Calculated properties

dissociation of adsorbed HI into adsorbed H and I on Mo(110) with 1.8 preadsorbed CH2CHCHCH2 per nm², lateral cell area: 1.12 nm²
functional: RPBE//rev-vdW-DF2
remark: the layer has a lower arrangement that the search missed; any barrier to entering the layer is left out; the saddle is mainly another motion than the bond's breaking
TS energy vs. gas-phase reactant: -0.08 eV

HF-induced cleavage of the Si-C bond of SiF3-CH2OH in water (cluster model of an as-deposited or plasma-treated low-k film), 3 extra explicit H2O, [etchant] = 1 M, associative pathway
functional: ωB97M-V/SMD//B3LYP-D4
remark: this method missed its lab check
free energy of the pre-reaction complex with respect to the isolated reactants at 25 °C: 25.1 kJ/mol
G_rel of the 1st TS (Si–F formation with 2-fold H transfer, 25 °C, separated reactants as reference): 31.7 kJ/mol
relative Gibbs energy of the intermediate adduct (25 °C, separated reactants taken as zero): -5.7 kJ/mol
Gibbs energy of the second transition state relative to the separated reactants (Si-O forms, Si-C breaks and 3 H transfers, 25 °C): 121.5 kJ/mol
relative free energy of the product complex (PC) at 25 °C, with the sum of the isolated reactants set to zero: -111.3 kJ/mol

ordered ZnSe0.25S0.75 (space group P-43m), P interstitial (P(i)), alloy with ordered site occupancies, growth conditions best suited to forming the defect, μ_P − μ_P(elemental) = 0 eV
functional: r2SCAN with HSE06 band edges
remark: a lower state may be missing; an unsure finite-size correction; not checked against measurements
defect formation energy at the valence band maximum (q = +5): 2.15 eV
defect formation energy at the valence band maximum (q = +3): 1.46 eV

(2×1)-reconstructed Ge(100) with one H on every dimer atom after H→F exchange of 1.6 per nm², reaction H(surface) + 1/2 F2(g) → F(surface) + 1/2 H2(g), A = 1.28 nm² per surface cell
functional: rev-vdW-DF2//r2SCAN+rVV10
remark: r2SCAN+rVV10 missed its lab check on metals
mean energy of reaction for building up this coverage from zero: -3.10 eV

H-doped anatase TiO2 (I41/amd) with 0.781% of the O sites substituted (4.6×10²⁰ cm⁻³), neutral dopants arranged periodically, fixed undoped r2SCAN cell, without spin-orbit interaction
functional: TASK on r2SCAN geometries
remark: the same calculation in HSE06 missed its lab check
rigid-band optical mass m*_opt along c of the undoped crystal at matched electron density: 5.26 m_e
conductivity effective mass perpendicular to c (pristine host, rigid-band model, same electron density): 0.570 m_e

VSi2 (space group P6222), C trapped at a vacancy of Si, C next to 5 Si and 5 V
functional: RPBE on rescaled r2SCAN geometries
remark: not checked against measurements
vacancy trapping energy of interstitial carbon neglecting zero-point energy (positive when trapping is favorable): 1.70 eV
C–vacancy binding energy (relative to interstitial C, positive for attraction, with r2SCAN ZPE correction): 1.76 eV

wurtzite gallium nitride, Ga-B pair (Ga(i)–B(Ga)), q = 0, point group Cs
functional: r²SCAN
boron–nitrogen bond distance in the defect center: 1.317 Å
total spin magnetic moment: 1 μB

amorphous In-Zn-O with In:Zn = 1:3, O atom (bonded to 4 Zn; 3.07 Å from the defect) at two interstitial H from a split H2 (charge 0; as one H on metal and a hydroxyl; the metals nearest to either H are Zn at 1.6 Å, Zn at 1.7 Å, Zn at 2.5 Å, Zn at 2.5 Å and In at 2.7 Å)
functional: LAK on r2SCAN geometries
remark: such values missed their lab check; a learned potential made the glass; includes a lasting rearrangement of the glass
¹⁷O quadrupole coupling C_Q (eQV_zz/h): -1.40 MHz

monoclinic zirconium dioxide, Ru substitutional on Zr (Ru(Zr)), charge -1, spin 1/2, about C1 symmetry, nucleus: O with 1 Ru at 1.99 Å and 2 Zr at 2.02 to 2.14 Å, 1.99 Å from the atom with the most spin
functional: r2SCAN on HSE06 geometries
C_Q(¹⁷O): -3.23 MHz
spin-up minus spin-down electron count in the atom's Voronoi cell: 0.038 electrons

V2AlC (space group P63/mmc), Ge migration by the vacancy mechanism, on Al's site, paired with a vacancy of Al
functional: PBEsol on r2SCAN geometries
remark: not checked against measurements
solute–vacancy binding enthalpy at 0 K (positive when the pair is bound): 0.24 eV

H-decorated V_O near the interface of SiO2 on relaxed (unstrained) Si0.25Ge0.75(001), depth in a-SiO2 = 0.0 Å, relative to interface 1
functional: HSE
remark: one site in one model; a metastable level; this method missed its lab check
+1/0 trap level above the Si0.25Ge0.75 valence band edge: 0.53 eV
0/-1 trap level above the Si0.25Ge0.75 valence band edge: 0.10 eV

4H-silicon carbide, Mg-Al pair (Mg(Si)–Al(Si)), most stable geometry for each charge state
functional: HSE
remark: the spin is unsure; not checked against measurements
(0/-1) charge transition level above the VBM: 0.74 eV
dε(0/-1)/dP, referenced to the VBM: 1 meV/GPa
linear pressure coefficient of E_CBM − ε(0/-1): 1 meV/GPa

the gas-phase protolysis SnCl4 + (CH3)2NNH2 → Sn(CH3N(CH3)NH)Cl3 + HCl
functional: PW6B95-D3(BJ)//ωB97X-D3(BJ)
298 K reaction enthalpy: 61.6 kJ/mol

HfO2, orthorhombic Pbca, antipolar, V_O site fraction 3.12%, uncompensated, in its most stable orientation for a coherent match to the (001) plane of the polar polymorph under +2% biaxial strain, Hf32O62 supercell
functional: DFT-LDA
remark: not checked against measurements
ΔE relative to the polar Pca2_1 film: -25.2 meV per formula unit

C at the Σ3 (111)[1-10] symmetric tilt grain boundary in bcc Ta, one solute atom per 0.76 nm²
functional: r²SCAN
remark: only its sign was checked against measurements; the host has moments that may be an artifact
Rice-Wang embrittlement energy per solute atom, signed negative for embrittlers and positive for cohesion enhancers, solute at its lowest-energy site on either fracture surface: 0.73 eV
Δ(2γ_int), solute at its most stable site on either fracture surface: 0.15 J/m²

ordered Hf0.5Zr0.5O2 (space group Pc), Ag substitutional on Hf (Ag(Hf)), M_tot = 0 μ_B at q = -1, M_tot = 1 μ_B at q = -2
functional: DD-r2SCAN
remark: the host also self-traps holes; such values missed their lab check
free-to-bound emission linewidth at 0 K (hole capture in charge state -2): 0.51 eV

clean Au(111) single-crystal surface, ordered monolayer of the phosphonic acid C18H39O3P (R-PO(OH)2 → RPO3* + H2, R = octadecyl), Γ = 3.43 molecules nm⁻², 1/cell
functional: optB88-vdW on rev-vdW-DF2 geometries
remark: not checked against measurements; noisy by about 0.05 eV; without the herringbone reconstruction
Φ_bare: 5.49 eV

amorphous Ga-Zn-O with Ga:Zn = 2:1, O atom (neighbours Ga at 1.84 Å (which has 4 O), Ga at 1.87 Å (4 O), Zn at 1.93 Å (4 O)), quenched sample no. 5, free of defects, convolved with a 1 eV broadening function, energies calibrated on the observed peak of ZnO
functional: r2SCAN with half a core hole
remark: not checked against measurements; a learned potential made the glass
σ_peak (O K-edge absorption, 1st of 3 peaks): 0.97 Mb
absolute height of the 2nd of 3 peaks in the oxygen K-edge absorption spectrum: 1.08 Mb
O K-edge NEXAFS cross section at the 3rd of 3 maxima: 0.93 Mb

second intermediate of the SiF3–NHSi(CH3)3 cluster (modelling SiCN) during hydrolytic cleavage of its Si–N bond in water, 3 further explicit waters, in pure water, associative path; at this point: adduct
functional: B3LYP-D4/C-PCM
length of the Si–N bond to the leaving group: 1.754 Å
Si-O bond length (entering group): 1.684 Å
angle between the newly formed bond and the leaving-group bond: 122 °

a-SiO2 (4.1 F/nm²), N atom (bonded to H, C and N) of intact adsorbed 1,2,4-triazole, adsorbate coverage of 0.69 per nm²
functional: HSE06 ΔSCF on r2SCAN+rVV10 geometries
remark: its lab check passed, but had no case like this; one small patch, and a learned potential made the glass; the surface is metastable, as it has a lower form
N 1s BE (vs. E_vac of the adsorbate-free surface, one-point calibration to experiment): 408.56 eV

single W adatom on the Ru(0001) surface alloy with 25 at.% Ag in the outermost layer
functional: transition-state theory on r2SCAN+rVV10 with PBEsol's prefactor
remark: not checked against measurements; the program warned about an electronic state; the slab's magnetism may be an artefact; the added element's arrangement is assumed; the prefactor is assumed, and may be tenfold off
exchange rate per path with a surface atom at 25 °C: 3.7e-27 s⁻¹
exchange rate per path with a surface atom at 100 °C: 2.4e-19 s⁻¹
exchange rate per path with a surface atom at 250 °C: 1.9e-10 s⁻¹
exchange rate per path with a surface atom at 400 °C: 1.7e-05 s⁻¹

organosilicate glass (SiCOH) with one methyl group to three Si (modelled as Si30C10O55H30), reaction Si-CH3 + HBr → Si-Br + CH4 of one molecule with one Si-CH3 bond, at one 1.84 Å bond picked for a low product, with the attacked Si bonded to 3 O and 1 C, and the leaving C to 3 H and 1 Si at angles of 111°, 111° and 111° to the bond
functional: r2SCAN+rVV10
remark: the glass is a bond-switching model
calculated Γ-point band gap of the cell before the molecule is introduced: 6.27 eV
calculated Γ-point band gap of the supercell in the pre-reaction complex: 5.79 eV
calculated transition-state band gap at Γ: 3.34 eV
calculated cell bandgap at the Γ point after the reaction: 5.94 eV

amorphous Ga-Zn oxide (Ga:Zn = 1:1), Ga atom (bonded to 4 O; 3.40 Å from the defect) at an O vacancy with one H 2.2 Å away (charge -1; as H on metal; the missing O was bonded to 1 Ga and 3 Zn; the metals nearest to the vacant site are Ga at 1.5 Å, Zn at 1.7 Å, Zn at 1.8 Å, Zn at 2.0 Å and Ga at 3.3 Å)
functional: r²SCAN
remark: not checked against measurements; a learned potential made the glass; metals trap two of the electrons; without the cell's charged background, about 0.2 eV higher per unit of positive charge; with the core hole its sign may differ
Ga 1s binding energy shift without final-state effects, relative to the Ga average in the defect-free film: -0.23 eV
initial-state ΔBE(Ga 1s) vs. the same atom without the defect: 0.02 eV

AbbA-BccB-CbbC-AccA-stacked 4-layer InSe, bottom-up stacking notation, uppercase anions
functional: rev-vdW-DF2
remark: not checked against measurements; sensitive to the choice of valence shells
per-interface interlayer cohesive energy: 15.75 meV Å⁻²